Computed values

Calculations on *CHC + *O → *C2 + *OH on Rh(111) with harmonic transition-state theory on RPBE//rev-vdW-DF2 yield a log10 of the forward rate constant in s⁻¹ (200 °C, per site at unit coverages) of -3.7, a log10 of the forward rate constant in s⁻¹ (300 °C, per site at unit coverages) of -0.7, a log10 of the forward rate constant in s⁻¹ (400 °C, per site at unit coverages) of 1.4 and a log10 of the backward rate constant in s⁻¹ (300 °C, per site at unit coverages) of 6.6.
With DFT-HSE06, we obtain for the O$_{2}$ interstitial in amorphous In-Ga oxide with a cation ratio of In:Ga = 1:1 (relative to O$_{2}$ gas with E$_{F}$ at the conduction band minimum, for a void-adjacent site whose q = 0 configuration is triplet O$_{2}$ with neither O metal-bound) (remark: a learned potential made the glass; not checked against measurements, and a related check on crystals missed; without dispersion; one site in one model) a formation energy (charge 0) of 0.98 eV, a formation energy (charge -1) of 0.59 eV and a formation energy (charge -2) of 0.78 eV.
Calculations on the reaction MoCl5 → MoCl4* + Cl* at a full inhibitor layer of (dimethylamino)trimethylsilane (bound by SiMe3(NMe2) + H* → SiC3H9* + C2H7N; 3.4 per nm²) on amorphous TiO$_{2}$ film surface with an areal OH density of 4.1/nm² (at a gas pressure of 10 Pa, in a 1.46 nm² simulation cell) with transition-state theory on optB88-vdW//r²SCAN+rVV10 (remark: not checked against measurements; from a constrained structure, not a true saddle; one patch of a glass that a learned potential made; the product can fall back, so it assumes a further step that takes 1 s; the top may be a constrained point on the way into the layer; with estimated vibrations) yield a log10 of the net rate per site in s⁻¹, ignoring competing reactions (250 °C) of -7.7, a log10 of the net rate per site in s⁻¹, ignoring competing reactions (400 °C) of -9.2 and a log10 of the net rate per site in s⁻¹, ignoring competing reactions (550 °C) of -10.0.
Calculations on the reaction Ru(chd)(CO)3 → C9H7O3Ru* + H* (by C-H scission; Ru(chd)(CO)3 = tricarbonyl(1,3-cyclohexadiene)ruthenium) at a full inhibitor layer of trimethoxy(propyl)silane (bound by Si(nPr)(OMe)3 → SiC6H15O3* + ½ H2; 1.9 per nm²) on bare Ru(0001) surface (A = 1.57 nm² per cell) with r²SCAN+rVV10 (remark: not checked against measurements; an unconfirmed saddle; the inhibitors move aside, over an unknown barrier) yield a transition-state energy (relative to the separated reactants) of 0.81 eV, an activation barrier (from the adsorbed state) of 1.51 eV and a shift of the transition-state energy by the inhibitor (inhibited less uninhibited surface, each at its best site) of 3.79 eV.
Calculations on gaseous AuMe(N2)⁻ (doublet, anion of: (dinitrogen)(methyl)gold) with ωB97X-D3(BJ) yield a Au-C distance of 2.065 Å, a Au-N distance (center to ligand) of 2.110 Å and a C-Au-N angle of 178 degrees.
Calculations on arsenic-doped 2H-MoS$_{2}$ (P63/mmc) at a doping level of 3.7×10²⁰ atoms/cm³ (1% S-site substitution) (layered bulk, ordered array of neutral dopants, undoped r2SCAN+rVV10 cell) with r²SCAN on r²SCAN+rVV10 geometries (remark: not checked against measurements) yield a change from spin-orbit coupling in the Fermi level's depth in the band (undoped host with as many holes in rigid bands) of 0.000 eV.
With PW6B95-D3(BJ)//ωB97X-D3(BJ), we obtain for the gas-phase silylation Ir(acac)(CO)2 + SiH4 → Ir(SiH3)(CO)2 + Hacac (Hacac: acetylacetone (enol), acac: acetylacetonate) (remark: not checked against measurements) a transition-state enthalpy at 298 K (relative to the separated reactants, singlet path, step 2 of 2) of 115.2 kJ/mol.
With DFT-r2SCAN, we obtain for an O atom (bonded to 4 In; 2.89 Å from the defect) at interstitial H (charge -1; as a hydroxyl; nearest metals In at 2.6 Å, Ga at 2.7 Å, In at 2.7 Å, In at 2.7 Å and In at 2.8 Å) in In-Ga-Zn oxide (amorphous, 10:1:1 metal atomic ratio) (remark: such values missed their lab check; a learned potential made the glass; it may ionize in a larger cell; metals trap two of the electrons, and in HSE06 such forms are almost never as stable as charge +1; the sign means little, as η is near 1) a quadrupole coupling C_Q of ¹⁷O of -2.22 MHz and a field-gradient asymmetry η of 0.99.
With r²SCAN + transition-state theory, we obtain for amorphous InGaZnO$_{4}$ with an O vacancy (168-atom supercell, sample 8) (remark: a learned potential made the glass; not checked against measurements; corrected for the glass's own relaxation; a lower path may be missing) a log10 of the defect's diffusivity in cm²/s (charge +2, at 100 °C) of -18.8, a log10 of the defect's diffusivity in cm²/s (charge +2, at 200 °C) of -15.1, a log10 of the defect's diffusivity in cm²/s (charge +2, at 300 °C) of -12.8 and a log10 of the defect's diffusivity in cm²/s (charge +2, at 400 °C) of -11.2.
Calculations on gaseous PMe2(tBu) with PBE0-D3(BJ) yield a dipole moment of 1.27 D, a HOMO energy of -6.19 eV, a theoretical HOMO-LUMO gap of 5.99 eV, a zero-point energy of 518.2 kJ/mol, a standard entropy at 298 K of 402 J/(mol K) and a harmonic wavenumber of the strongest infrared band of 3034 cm-1.
With ωB97X-D3(BJ), we obtain for gaseous Au(N2) (name: (dinitrogen)gold) a Au-N distance (center to ligand) of 3.332 Å.
Calculations on interstitial N at the coincidence interface of RuAl(110) with N-terminated TiN(111) (one solute atom per 1.64 nm², matched at 13:21 surface cells, rotated by 11.3°, TiN strained by 1.7% and -1.2%) with DFT-PBEsol (remark: the same calculation in r2SCAN missed its lab check; an idealized interface, with no sites tried inside the TiN) yield a Rice-Wang change in the work of separation per solute atom (negative if embrittling) (solute on the RuAl fracture surface) of -1.21 eV.